DFT results

Formula & Symmetry & Case & Method & Strain energy [meV atom⁻¹] & σ (uniaxial, tension positive) [GPa] \\
\hline
tetragonal AlAsS2Se2 & P-4 & +1% uniaxial strain along [110] & PET-OMat-S+D3(BJ) (machine-learned potential) & 0.050 & 0.073 \\